Simulation summary

1. InGaZnO₄ (amorphous), O atom (neighbours Ga at 1.85 Å (which has 3 O), Zn at 2.01 Å (4 O), Zn at 2.04 Å (4 O), Zn at 2.12 Å (5 O); 3.21 Å from the defect) at an O vacancy (charge +1; the missing O was bonded to 2 In, 1 Ga and 1 Zn; nearest metals Ga at 1.7 Å, In at 2.4 Å, Zn at 2.6 Å, In at 2.8 Å and Zn at 3.2 Å): LAK on r2SCAN geometries (remark: a learned potential made the glass; this form is never the stable one in HSE06) l = 0 component of the spin population in the atom's PAW augmentation sphere 0.005 electrons, p-projected spin density integrated over the atomic PAW sphere 0.046 electrons